First-principles data

## Sc2PtAg (space group P4/mmm)
HSE12s results
remark: doubtful
density of states within about 0.2 eV of the Fermi level: 0.525 states/eV per atom
mean Fermi velocity: 6.781 10⁵ m/s

## Ni2CuSn (space group I4/mmm), (001) biaxial strain, ε = +1%
r2SCAN meta-GGA results
density of states within about 0.2 eV of the Fermi level: 0.570 states/eV per atom
mean Fermi velocity: 5.271 10⁵ m/s
energy relative to the unstrained cell: 0.715 meV/atom
mean in-plane stress, positive in tension: 0.340 GPa

## TiTa2Mo3 (space group Cmm2)
LDA (VWN) results
density of states within about 0.2 eV of the Fermi level: 1.050 states/eV per atom

## VTiCN (space group I41md)
optB88-vdW results
density of states within about 0.2 eV of the Fermi level: 0.516 states/eV per atom

## Ag2NiAl3 (space group P4/mmm)
DFT (PBEsol) results
density of states within about 0.2 eV of the Fermi level: 0.229 states/eV per atom
shear modulus (Hill average): 40.37 GPa
Young's modulus (Hill average): 109.4 GPa
elastic constant C11: 163.8 GPa
elastic constant C12: 115.9 GPa
elastic constant C13: 111.9 GPa

## Cr4Ru (space group I4/m), +2% equibiaxial strain in (001), other strain components zero
r2SCAN meta-GGA results
density of states within about 0.2 eV of the Fermi level: 1.121 states/eV per atom
energy relative to the unstrained cell: 19.09 meV/atom
mean in-plane stress, positive in tension: 12.20 GPa

## Nb8Ag (space group I4/mmm)
r2SCAN+SOC results
density of states within about 0.2 eV of the Fermi level: 0.932 states/eV per atom

## ZrPt2 (space group Immm), cell parameters taken from NbPt2
HSE06 hybrid DFT results
density of states within about 0.2 eV of the Fermi level: 0.394 states/eV per atom
mean Fermi velocity: 7.294 10⁵ m/s

## Cu3Zn (space group Pmm2)
HSEsol results
density of states within about 0.2 eV of the Fermi level: 0.230 states/eV per atom
mean Fermi velocity: 10.90 10⁵ m/s

## MoCu (space group P63/mmc)
DFT (PBEsol) results
density of states within about 0.2 eV of the Fermi level: 1.204 states/eV per atom
mean Fermi velocity: 2.596 10⁵ m/s
Drude plasma energy (mean over directions): 4.547 eV
Drude plasma energy (in the basal plane): 4.475 eV
Drude plasma energy (along c): 4.687 eV
resistivity times mean free path, ρλ (mean over directions): 7.886 10⁻¹⁶ Ω m²

## NbTiSi4 (space group Amm2)
LAK results
density of states within about 0.2 eV of the Fermi level: 0.394 states/eV per atom

## Ti2RhN (space group R-3m)
r2SCAN+SOC results
density of states within about 0.2 eV of the Fermi level: 0.770 states/eV per atom
mean Fermi velocity: 3.119 10⁵ m/s